Q: What does DFT (r2SCAN) give for a (10-10)-oriented surface of Sr-Ga compound SrGa5 (P6/mmm) (11.8 Å slab)?
A: The vacuum work function is 4.12 eV.

Q: What does MGGAC give for the (100) surface of ZrTa2C (Cmmm) (7.2 Å film)?
A: The vacuum work function is 4.57 eV.

Task: estimate the DFT (r2SCAN) result for a (100)-oriented surface of Zr-Pd-Cu compound ZrPd2Cu (I4/mmm) (5.9 Å slab).
Answer: vacuum work function 4.18 eV

Task: estimate the DFT-LDA result for the (100) surface of MoPt4 (I4/m) (15.5 Å film).
Answer: vacuum work function 5.58 eV

Task: estimate the r2SCAN+SOC result for the (110) surface of Pd4Te (P-421c) (3.8 Å film).
Answer: vacuum work function 4.72 eV

Q: What does r2SCAN+D3(BJ)-ATM give for the (110) surface of Ca5AuZn4 (P4/mmm) (5.1 Å film)?
A: The vacuum work function is 2.82 eV.

Q: What does MS-PBEl give for the (101) surface of TaSn2 (I4/mcm) (6.5 Å film) (remark: doubtful: the cells may differ in a second way, such as a distortion that only some of them made, so their differences needn't come from the stated change)?
A: The vacuum work function is 4.16 eV.

Q: What does r2SCAN+D3(BJ)-ATM+SOC give for the (11-20) surface of BaCaIrGa (R3m) (8.6 Å film)?
A: The vacuum work function is 2.74 eV.

Task: estimate the HISS result for the (10-10) surface of HfZr2 (P6/mmm) (12.9 Å film).
Answer: vacuum work function 3.17 eV

Task: estimate the DFT-LDA result for a (010)-oriented surface of Ta-W-Mo compound TaWMo2 (Immm) (6.7 Å slab).
Answer: vacuum work function 4.97 eV

Q: What does TM give for a (100)-oriented surface of Ti-Pd-Sn compound TiPd2Sn (I4/mmm) (4.3 Å slab)?
A: The vacuum work function is 4.37 eV.

Q: What does DFT (r2SCAN) give for a (100) film of Hf3Al2 (about 11 Å thick, with Ga for the outermost Al)?
A: The vacuum work function is 3.83 eV.

Q: What does MS-B86bl give for a (110)-oriented surface of ruthenium aluminum silicide Ru2AlSi (P4/mmm) (6.2 Å slab)?
A: The vacuum work function is 4.64 eV.

Q: What does DFT-LDA give for a (110)-oriented surface of Zr-Ti-Cu compound ZrTiCu (I4mm) (8.6 Å slab)?
A: The vacuum work function is 4.06 eV.

Q: What does DFT (r2SCAN) give for a (101)-oriented surface of Ta-Pd-Al compound TaPd5Al4 (P4/mmm) (5.8 Å slab)?
A: The vacuum work function is 4.23 eV.

Q: What does HSEsol+SOC give for a (110)-oriented surface of ruthenium palladium arsenide RuPdAs (F-43m) (10.1 Å slab)?
A: The vacuum work function is 4.84 eV.

Task: estimate the r2SCAN+rVV10 result for a (100)-oriented surface of palladium chromium oxide PdCrO4 (Cmmm) (9.4 Å slab).
Answer: vacuum work function 7.21 eV

Task: estimate the HSE03 result for the (11-20) surface of Sc4RhAu2Ag (R-3m) (4.7 Å film).
Answer: vacuum work function 3.45 eV

Task: estimate the DFT-LDA result for a (001)-oriented surface of zirconium platinum germanide ZrPtGe (Pnma) (15.3 Å slab).
Answer: vacuum work function 4.29 eV

Task: estimate the DFT (PBEsol) result for the (001) surface of Ti6CN2 (P42/mnm) (4.6 Å film).
Answer: vacuum work function 3.35 eV

Q: What does DFT (PBEsol) give for the (100) surface of NiTe (I4/m) (4.5 Å film)?
A: The vacuum work function is 4.53 eV.

Task: estimate the hybrid DFT (HSE06) result for a film, in (10-10) orientation, of Sc-Pd-Sn compound ScPd2Sn (roughly 12 angstroms thick, using the ordered phase's crystallographic axes, outermost palladium atoms replaced by nickel).
Answer: vacuum work function 3.75 eV

Q: What does DFT (r2SCAN) give for a (010)-oriented surface of rubidium potassium platinum oxide RbKPt2O4 (Amm2) (11.8 Å slab)?
A: The vacuum work function is 3.74 eV.

Q: What does TM give for a film, in (10-10) orientation, of Fe-Pt compound FePt2 (slab thickness of about 15 Å)?
A: The vacuum work function is 4.61 eV.